amorphous SiO2 slab bearing 4.1 OH per square nanometer of surface, band of the rock of CH3 bonded to N (the 3rd highest in wavenumber of 3 such; 2 modes per cell) at the reacting site before the step O-H* + (O)2Hf(C5H5)(NMe2)* → (O)3Hf(C5H5)* + HNMe2 (earlier: HfCp(NMe2)3 binds at O-H and loses NMe2 as HNMe2, then the grafted group loses NMe2 as HNMe2 to another O-H), 1.5 nm² cell
functional: r2SCAN+rVV10
remark: such values missed their lab check in r2SCAN+rVV10; one small patch, and a learned potential made the glass
harmonic wavenumber (intensity-weighted mean): 1079 cm-1
harmonic wavenumber with D in place of H: 831 cm-1